N8TaTi7 [Fm-3m]; r²SCAN; colour CIELAB (L*) 92; colour CIELAB (a*) -5; colour CIELAB (b*) 33; colour CIELAB (C*) 34
AlNb2Ni9 [P4/mmm]; r²SCAN; colour CIELAB (L*) 83; colour CIELAB (a*) 0.00; colour CIELAB (b*) 0.00; colour CIELAB (C*) 1